Compound  Space group  Case  Theory  Remark  Average DOS within approximately ±0.4 eV of the Fermi level [states/eV per atom]
La₂RhPt₃Si₄  P4̄m2  substitutional nickel on the silicon site (NiSi) (site 3 of 3), 25% Ni  TPSS  doubtful: the average over energy may be far from the value at the Fermi level itself, and can even change the other way  0.573